DFT results

Within HSE06, trigonal ordered Cd0.5Zn0.5O in P3m1, No. 156 is found to have a calculated least direct gap of 1.49 eV and a calculated band gap with spin-orbit coupling of 1.48 eV.
orthorhombic CaMg3Pd in Cmmm, No. 65 was studied in r2SCAN, where its absorption of a small sphere in water (400 to 700 nm) equals 32 μm²/μm³ and its absorption of a small sphere in water (700 to 1350 nm) equals 3.5 μm²/μm³.